Calculated properties

tetragonal Li8Ag (space group I4/mmm, #139), spin-orbit: if heavy; r2SCAN meta-GGA; logarithmic average phonon frequency ω_log in r2SCAN, including any spin-orbit correction 15.4 meV; clean-limit λ_L (r2SCAN, SOC-corrected where applicable) 41 nm; ξ_0 (clean limit, r2SCAN + any SOC correction) 1568 nm; λ⟨ω²⟩ 241 meV²
A15 Mo3Ge (space group Pm-3n, #223); phonons alone in r2SCAN, at 300 K; conduction-electron mean free path at 300 K calculated with r2SCAN plus any correction for spin-orbit interaction 6.5 nm; phonon contribution to the electrical resistivity at 300 K 15.12 μΩ·cm; vs expt.: resistivity = 33.5 μΩ cm